Calculated properties

gaseous CaCl⁻, singlet, anion of: calcium monochloride | ωB97X-D3(BJ) | stockholder (Hirshfeld) charge on Ca: -0.47 e | stockholder (Hirshfeld) charge on Cl: -0.53 e
gaseous Ca(OH)⁺, singlet, cation of: hydroxocalcium | ωB97X-D3(BJ) | stockholder (Hirshfeld) charge on Ca: 1.32 e | net Hirshfeld charge of the hydroxide ligand: -0.32 e
gaseous CaMe2⁻, doublet, anion of: dimethylcalcium | ωB97X-D3(BJ) | stockholder (Hirshfeld) charge on Ca: 0.06 e | sum of Hirshfeld atomic charges within each CH3 ligand: -0.53 e | net Hirshfeld spin population at the Ca site: 0.91 | Hirshfeld ρs per Me ligand: 0.04
gaseous CaI2⁺, doublet, rearranged, cation of: calcium diiodide | ωB97X-D3(BJ) | stockholder (Hirshfeld) charge on Ca: 1.00 e | Hirshfeld partial charge on each iodine atom: 0.00 e | net Hirshfeld spin population at the Ca site: 0.01 | Hirshfeld atomic spin population of each I: 0.49